We ran DFT-PBEsol on Li3ZnSc8Ni4 (#139) and found that its energy of formation is -0.2 eV per atom.

We ran DFT-r2SCAN on Ca2ZnSeO6 (#148) and found that its energy of formation is -2.0 eV per atom.

When WTi2O6 (P-31m) is calculated with TM, the energy of formation is -2.6 eV per atom.

We ran DFT-PBEsol on Nb2Pd3Ag (#99) and found that its energy of formation is -0.2 eV per atom.

When TaNbN2 (#156) is calculated with LAK, the energy of formation is -0.9 eV per atom.

When Zr8Rh (#139) is calculated with rVV10, the energy of formation is -0.1 eV per atom.

When NbNi7 (#187) is calculated with mBEEF (remark: doubtful: it includes the strain energy of another functional's geometry), the energy of formation is -0.1 eV per atom.

We ran DFT-PBEsol on NiFe2TiO6 (#146) and found that its energy of formation is -1.7 eV per atom.

We ran r2SCAN+rVV10 on TiSn2S6 (#148) (remark: doubtful: it includes the strain energy of another functional's geometry) and found that its energy of formation is -0.8 eV per atom.

We ran DFT-r2SCAN on Sc2PdRh (P4/mmm) and found that its energy of formation is -1.0 eV per atom.

When Cs2Na2HfSe4 (#21) is calculated with DFT-r2SCAN, the energy of formation is -1.5 eV per atom.

When TaMoSSe3 (P3m1) is calculated with DFT (LDA) (remark: doubtful: it includes the strain energy of another functional's geometry), the energy of formation is -0.7 eV per atom.

When Co7Sn (#225) is calculated with PET-OMat-S (machine-learned potential), the energy of formation is 0.1 eV per atom.

We ran DFT (LDA) on Hf2RuGe2 (#127) and found that its energy of formation is -0.7 eV per atom.

When La2W2C3 (C2/m) is calculated with DFT-r2SCAN, the energy of formation is -0.3 eV per atom.

We ran AM05 on Nb7Ge (I4/mmm) and found that its energy of formation is -0.1 eV per atom.

When Rb2Ag2ZrSe4 (#21) is calculated with DFT-r2SCAN, the energy of formation is -1.1 eV per atom.

We ran SevenNet-0 (machine-learned potential) on MoSn2 (Fddd) and found that its energy of formation is -0.1 eV per atom.

When Cu2Li2MoO4 (C2/m) is calculated with DFT-PBEsol, the energy of formation is -1.2 eV per atom.

When Pd2AuIn4 (#12) is calculated with DFT-PBEsol, the energy of formation is -0.4 eV per atom.

When PtNi3S6 (#155) is calculated with DFT-HSE06 (remark: doubtful: it includes the strain energy of another functional's geometry), the energy of formation is -0.3 eV per atom.

We ran DFT-PBEsol on Ti4Ir2Co (R-3m) and found that its energy of formation is -0.6 eV per atom.

When Nb2MoSe4Te2 (#156) is calculated with r2SCAN+rVV10, the energy of formation is -0.7 eV per atom.

When Sc3Zr2N4 (R-3m) is calculated with DFT-r2SCAN, the energy of formation is -1.9 eV per atom.

When ReFe (#51) is calculated with DFT-PBEsol, the energy of formation is -0.1 eV per atom.

When B2Al5P7 (#160) is calculated with DFT-HSE06, the energy of formation is -0.4 eV per atom.

When Hf2CN (#12) is calculated with DFT (LDA) (remark: doubtful: it includes the strain energy of another functional's geometry), the energy of formation is -1.8 eV per atom.

We ran PET-MAD-S 1.6 (machine-learned potential) on ScTlF6 (R-3) and found that its energy of formation is -3.1 eV per atom.

We ran DFT-HSE06 on Hg2MgSeTe2 (P3m1) (remark: doubtful: it includes the strain energy of another functional's geometry) and found that its energy of formation is -0.6 eV per atom.

We ran DFT-r2SCAN on Sc2AsS (#166) and found that its energy of formation is -1.9 eV per atom.

When TiGa4 (#229) is calculated with DFT-r2SCAN, the energy of formation is 0.0 eV per atom.

When Sn3Bi (I-42d) is calculated with AM05, the energy of formation is 0.0 eV per atom.